First-principles data

Ti2Ni2Zn3 in R-3m was studied in PBEsol, where its density of states N(E) averaged over approximately E_F ± 0.4 eV equals 0.510 states/eV per atom.
Mo substituting for V in VPd3 in Pm-3m (11.1% Mo) was studied in PBEsol, where its net spin magnetic moment per cell equals 11.65 Bohr magnetons and its max. atomic spin moment m_s equals 1.448 Bohr magnetons.
Within PBEsol, Ti replacing Zr (site 3 of 3) in HfZr3C2N2 in Pmm2 (1 out of 12) is found to have a density of states N(E) averaged over approximately E_F ± 0.4 eV of 0.241 states/eV per atom.
A (010) slab of Cr2O3 in Immm (film thickness 7.7 Å) was studied in SOGGA (remark: not the ground state), where its max. atomic spin moment m_s equals 2.886 Bohr magnetons.
A neutral vacant Cu site in YCuSe2 in P21/c (32-atom simulation cell) was studied in r²SCAN, where its mean outward displacement of first-shell atoms from the defect site equals -0.006 Å and its maximum host-atom displacement Δr_max equals 0.127 Å.
Within PBEsol, a (10-10) slab of BaGdO3 in R-3c (film thickness 3.6 Å) is found to have a density of states N(E) averaged over approximately E_F ± 0.2 eV of 0.618 states/eV per atom, a spin polarization near E_F of 99.48 % and a max. atomic spin moment m_s of 6.661 Bohr magnetons.
Within LDA, BaSrIrGa in Cm is found to have a density of states N(E) averaged over approximately E_F ± 0.4 eV of 0.764 states/eV per atom.
A (110) slab of Y2ZnIn in Fm-3m (film thickness 12.8 Å) was studied in LDA (remark: doubtful), where its density of states N(E) averaged over approximately E_F ± 0.2 eV equals 1.034 states/eV per atom.
MgYTl in P-62m was studied in vdW-DF-C09, where its density of states N(E) averaged over approximately E_F ± 0.2 eV equals 0.224 states/eV per atom.
A neutral N vacancy in Hf3N in P6322 (24-atom cell, Hf-rich) was studied in LDA+SOC (remark: doubtful: it includes the strain energy of another functional's geometry), where its E_f equals 0.47 eV.
Within PBEsol, Fe replacing Mn in B2 MnPd in Pm-3m (1 out of 16) is found to have a ΔE_sub of 0.47 eV.
A neutral Sb-on-Te antisite defect (site 5 of 5) in Bi2Sb2STe5 in Cm (30-atom simulation cell, with respect to the elemental phases) was studied in PBEsol+D3 (remark: doubtful: it includes the strain energy of another functional's geometry), where its E_f equals 0.63 eV.
BAl4PSb2As2 in Pm was studied in LAK (remark: doubtful: it includes the strain energy of another functional's geometry), where its ΔH_mix relative to BAl4PSb4 (R3m) and BAl4PAs4 (R3m) equals 30.21 meV/atom.
A sheet of SiBiTe3 in R-3 (1 layer) was studied in HSE06+D3, where its nearest-neighbor distance averaged over all atoms equals 2.599 Å, its thickness between the outermost atoms equals 3.969 Å and its lattice parameter a equals 7.271 Å.
Co3Pt4Ni in I4/mmm was studied in PBEsol+DMFT, where its long-time d-shell moment in the paramagnet (maximum over sites) equals 1.568 Bohr magnetons and its largest instantaneous d-electron local moment equals 1.901 Bohr magnetons.
Within PBEsol, Te replacing Ca in fluorite CaF2 (1 out of 8) is found to have a ΔE_sub of 9.67 eV.
N replacing O (site 1 of 3) in FeSeO4 in Pmn21 (N doping level: 6.25%) was studied in HSE06 (remark: not the ground state; doubtful), where its theoretical widest band gap in the vicinity of the Fermi level equals 1.540 eV.
Within HISS, a sheet of In3GaSe3S (remark: doubtful) is found to have an electron affinity (EA) of 3.98 eV.
Within r²SCAN, Zr4AlGe7 in C2 is found to have a lattice parameter a of 5.374 Å, a unit cell dimension b of 5.374 Å and a cell length c of 15.32 Å.
Within WC, a (110) slab of WNi2 in Immm (film thickness 6.4 Å) is found to have a density of states N(E) averaged over approximately E_F ± 0.2 eV of 0.763 states/eV per atom.
B replacing C (next to 3 Ta and 3 Ti) in TaTi2C3 in P-3m1 (1 out of 12) was studied in r²SCAN, where its ΔE_sub equals 0.64 eV.
Within r2SCAN+D3(BJ), Lu2ZrO5 in Cmcm is found to have an enthalpy of formation of -3.83 eV per atom.
A (001) slab of Ru2Si in C2/m (film thickness 10.8 Å) was studied in HSE12s, where its workfunction equals 4.37 eV.
A (100) film of HgZnSe2 (about 11 Å thick ({10-10} on the underlying hexagonal axes)) was studied in PBEsol, where its ionisation energy equals 5.48 eV.